- LuAlO3 (space group Imma), Pb substituting for Al, 1 in 8: r2SCAN meta-GGA net spin magnetisation per cell 1 μ_B, maximum atom-resolved spin moment 0.209 μ_B
- BaGd2PdO5 (space group P4/mbm), Rb substituting for Ba, 1 in 4: DFT (PBEsol) net spin magnetisation per cell 55 μ_B, maximum atom-resolved spin moment 6.831 μ_B
- MnV2ZrO6 (space group R3), neutral H interstitial, 40-atom cell: r²SCAN+rVV10 net spin magnetisation per cell 3 μ_B, maximum atom-resolved spin moment 4.247 μ_B
- K2Ca2PAs (space group P4mm), neutral Ca vacancy, 24-atom cell: SOGGA net spin magnetisation per cell 2.001 μ_B, maximum atom-resolved spin moment 0.194 μ_B
- Mn7RuN8 (space group P4/mmm), far pair: HSE06 hybrid DFT (remark: not the ground state) net spin magnetisation per cell 54 μ_B, maximum atom-resolved spin moment 3.790 μ_B